Calculated properties

Calculations on Zn interstitial at the 90° Shockley partial dislocation in silicon (#227) (Burgers vector 1/6⟨112⟩, line along ⟨110⟩, glide plane (111), core structure: glide set, with the single-period reconstruction, one defect per 15.4 Å of line) with DFT-r2SCAN yield a distance from Zn to its nearest atom (in the bulk, charge +1) of 2.46 Å, a Löwdin charge of Zn (in the bulk, charge +1) of 1.24 e and a Hirshfeld moment of Zn (in the bulk, charge +1) of 0.15 μB.
Calculations on Zn_i at the 30° P-core Shockley partial in gallium(III) phosphide (#216) (Burgers vector 1/6⟨112⟩, line along ⟨110⟩, glide plane (111), core structure: glide set, with its core atoms paired along the line, one defect per 15.4 Å of line) with DFT-r2SCAN yield a distance from Zn to its nearest atom (in the bulk, charge +2) of 2.40 Å and a Löwdin charge of Zn (in the bulk, charge +2) of 1.44 e.
Calculations on interstitial Zn in amorphous Na2Si2O5 (charge state q = +2, lowest-energy site per supercell, averaged over supercells) with DFT-r2SCAN (remark: this method missed its lab check; a learned potential made the glass) yield a distance from Zn to its nearest atom of 1.88 Å.